Q: What does r²SCAN+rVV10 give for La4FeSb2Se10 in Pbcm?
A: The mean combined spin moment of each Fe atom and the polarization it induces is 4 μ_B.

Q: What does r²SCAN+U give for Mo2O2(PO4)(P2O7) in C2/c?
A: The formation enthalpy is -2.21 eV/atom.

Task: estimate the DFT (r2SCAN) result for LaNi2Ga2 in I4/mmm.
Answer: interband part of Im ε(ω) at a photon energy of 3 eV 12 and interband part of Im ε(ω) at a photon energy of 5 eV 8.5

Task: estimate the r²SCAN+rVV10 result for Cs2RbK2CuSb2 in R-3m.
Answer: m* of holes parallel to the (001) plane 4.0 m0 and effective mass of holes in the c direction 1.7 m0

Task: estimate the r²SCAN+rVV10 result for GaAlTe3 in Cc.
Answer: linear pressure coefficient of Eg -10.5 meV/GPa, calculated bandgap volume deformation potential αV 0.32 eV, calculated hydrostatic deformation potential of the lowest direct gap (dE/d ln V) -1.03 eV and bulk modulus under hydrostatic loading 30.6 GPa

Task: estimate the DFT (r2SCAN) result for RbCrUO6(NO3) in P21/c.
Answer: bulk modulus B0 21 GPa

Task: estimate the r²SCAN shifted to the HSE06 gap result for RbLiHfO3 in Cmcm.
Answer: long-wavelength limit of the optical refractive index n∞ 1.81, ε∞ 3.27, optical constant n at 589 nm 1.83, long-wavelength birefringence 0.107, birefringence at 589 nm 0.115 and Abbe's number 46

Task: estimate the DFT (r2SCAN) result for HfTa4Ru5 in P4/mmm.
Answer: Hf 5d partial density of states at the Fermi level per eV per Hf atom 0.36, Ta 5d partial density of states at the Fermi level per eV per Ta atom 0.79 and Ru 4d partial density of states at the Fermi level per eV per Ru atom 0.49

Task: estimate the DFT (r2SCAN) result for ordered Hf0.5Ti0.5O2 in Cmmm.
Answer: elastic tensor component C11 471 GPa, elastic tensor component C12 20.9 GPa, elastic tensor component C13 194 GPa, elastic tensor component C22 482 GPa, elastic tensor component C23 122 GPa and elastic tensor component C33 487 GPa

Task: estimate the r²SCAN+rVV10 result for La3Ag3Sb4 in I-43d.
Answer: bulk modulus B0 72 GPa

Task: estimate the DFT (r2SCAN) result for luzonite (Cu3AsS4).
Answer: mean Bader basin volume V_Bader of Cu 13.4 Å³, mean Bader basin volume V_Bader of As 15.7 Å³ and mean Bader basin volume V_Bader of S 22.3 Å³

Task: estimate the r²SCAN+rVV10 result for VS2Cl2 in C2/m.
Answer: formation enthalpy -1.09 eV/atom

Task: estimate the DFT (r2SCAN) result for Ti4ZnC2S in P-6m2.
Answer: Ti 3d partial density of states at the Fermi level per eV per Ti atom 0.58, Zn 3d partial density of states at the Fermi level per eV per Zn atom 0.013, C 2p partial density of states at the Fermi level per eV per C atom 0.053 and S 3p partial density of states at the Fermi level per eV per S atom 0.036

Q: What does DFT (r2SCAN) give for Sc2TiRu2 in Cmmm (remark: elastically unstable)?
A: The crystal density is 6.16 g/cm³.

Q: What does r²SCAN+rVV10 give for Rb2LaYS4 in P2/m?
A: The mean Bader basin volume V_Bader of Rb is 27.9 Å³, the mean Bader basin volume V_Bader of La is 21.1 Å³, the mean Bader basin volume V_Bader of Y is 15.0 Å³ and the mean Bader basin volume V_Bader of S is 34.4 Å³.

Task: estimate the DFT (r2SCAN) result for ScZr3Ir4 in Pmmm.
Answer: mean net atomic charge of Sc from Bader analysis 1.61 e, mean net atomic charge of Zr from Bader analysis 1.71 e and mean net atomic charge of Ir from Bader analysis -1.69 e